Simulation summary

rev-vdW-DF2 gives the band of the C-C stretch of CH2 bonded to two C (mixed with the bend of CH bonded to two C and Ru; one mode per cell) at the reacting site after the step Ru(chd)(CO)3 → Ru(chd)(CO)2* + CO (chd = 1,3-cyclohexadiene) on α-cristobalite SiO2(101) with a single-silanol density of 4.9 nm⁻² (1.6 nm² per periodic cell) (remark: not checked against measurements; the product may have lower forms) an infrared intensity (per cell, field normal to the surface) of 3.5 km/mol.
r²SCAN with a full core hole predicts that the mean spectrum of 8 random O atoms in amorphous indium gallium zinc oxide with an atomic ratio of In:Ga:Zn = 3:2:1 (melt-quench model no. 7, without defects, 1 eV smearing, energy calibration from the experimental ZnO peak position) (remark: not checked against measurements; a learned potential made the glass) has a peak cross-section of the O K-edge absorption (1st of 2 peaks) of 0.95 Mb and a peak cross-section of the O K-edge absorption (2nd of 2 peaks) of 0.78 Mb.
LDA on r²SCAN+rVV10 geometries predicts that an unsupported (100) nanosheet comprising 6 cationic layers of orthorhombic Pca21-HfO2 (polar c axis, 1×2 surface cell (51 Å²), unpassivated, 2 Lu_Hf + 1 V_O per cell, Lu in the surface cation layer) (remark: the same calculation in r2SCAN+rVV10 missed its lab check; the doped film is only metastable; the doped film is only metastable with the dopants in the middle; includes a rearrangement of a face with the dopants in the middle) has a segregation energy from the film's middle (negative if favorable) of -0.496 eV per Lu.
LDA predicts that Zn0.67Mg0.33O (wurtzite), Zr content 2.08% of cation sites, compensating cation vacancies 2.08% of cation sites (zero stress, one Zn30Mg16ZrO48 SQS supercell, coherent switching path through the planar layered-hexagonal structure) (remark: not checked against measurements) has a switching barrier of 30.8 meV per formula unit, an energy of the reversed state relative to the start, with the dopants left in place of 2.2 meV per formula unit and a spontaneous polarization (half the charge switched along c) of 73.9 μC/cm².
r²SCAN predicts that La on Hf's site next to interstitial H in monoclinic HfO2 (P21/c) (charge -2) (remark: such values missed their lab check) has an initial-state O 1s binding-energy shift from the perfect crystal (one atom 4.0 Å from the defect's centre) of -0.53 eV.
r²SCAN+rVV10 gives an S atom (bonded to 2 Si and Ti of the surface) of reacted SF4 (split into S (on Si and Ti), 3 × F (on Ti) and F (on Si and Ti)) on bare (001) surface of C54-TiSi2 (adsorption density 0.64 nm⁻²) (remark: the thin slab distorts; the surface is metastable, as it has a lower form; other products may be lower) a bond length S-Si (to the surface) of 2.23 Å, a bond length S-Ti (to the surface) of 2.50 Å and a height above the adsorbate-free surface's top heavy atom of 1.4 Å.
r²SCAN gives an O atom (bonded to 4 In; 2.88 Å from the defect) at an O vacancy (charge +2; the missing O was bonded to 2 In and 2 Zn; nearest metals Zn at 2.2 Å, In at 2.3 Å, In at 2.5 Å, Zn at 2.5 Å and In at 3.4 Å) in amorphous indium gallium zinc oxide with an atomic ratio of In:Ga:Zn = 10:1:1 (remark: not checked against measurements; a learned potential made the glass; without the cell's charged background, about 0.2 eV higher per unit of positive charge; with the core hole its sign may differ) an initial-state O 1s binding-energy shift (relative to its element's mean in the defect-free film) of 0.58 eV and an initial-state O 1s binding-energy shift (relative to the same atom without the defect) of 0.25 eV.
RPBE//rev-vdW-DF2 predicts that HCOOH* → COOH* + H* on Cp-precovered Ru(0001) (1.9 Cp/nm²) (slab cell with a surface area of 1.59 nm²) has an activation barrier from the adsorbed reactant of 0.54 eV and a reverse activation barrier from the separately adsorbed products of 1.24 eV.